Simulation summary

Crystal	System	Functional	Remark	Electron barrier with polarization pointing away from the electrode minus that with it pointing toward the electrode [eV]
Pt(111)/wz-Al₀.₆₇Sc₀.₃₃N(0001)/Pt(111) heterostructure under short-circuit conditions	8 cation planes thick, ordered alloy with zigzag chains of the rarer cation, fcc Pt strained to fit the film, abrupt single-domain model, with Nb in place of the metal of the electrode's first plane at its top interface, at the top electrode	PBEsol with a finer k-mesh on r2SCAN+rVV10 geometries	the same calculation in r2SCAN+rVV10 missed its lab check; an electrode reconstructed; includes any change in the interface's bonding	-0.77
Mo(110)/wz-Al₀.₆₇Sc₀.₃₃N(0001)/Mo(110) heterostructure under short-circuit conditions	8 cation planes thick, ordered alloy with zigzag chains of the rarer cation, bcc Mo strained to fit the film, single domain, with Ti in place of the metal of the electrode's first plane at its top interface, at the bottom electrode	RPBE on r2SCAN+rVV10 geometries	the same calculation in r2SCAN+rVV10 missed its lab check; an interface reacted; includes any change in the interface's bonding	-0.40
short-circuited Ru(0001)/HfO₂(111)/Ru(0001) capacitor with a polar Pca2_1 film	6 cation planes thick, hcp Ru strained to fit the film, abrupt single-domain model, polarization counted from cubic fluorite, with 1/2 O added and 1/2 H added for each outermost cation at its top interface, at the top electrode	PBEsol with a finer k-mesh on r2SCAN+rVV10 geometries	the same calculation in r2SCAN+rVV10 missed its lab check; includes any change in the interface's bonding	0.14
metal–ferroelectric–metal stack (Pca2_1 Hf₀.₅Zr₀.₅O₂ (001) film, HfN (001) electrodes, short-circuited)	cation-ordered monodomain film of 8 cation layers, rocksalt HfN electrodes strained to the film lattice, sharp interfaces, P relative to cubic fluorite	RPBE on r2SCAN+rVV10 geometries	the same calculation in r2SCAN+rVV10 missed its lab check; includes any change in the interface's bonding	0.92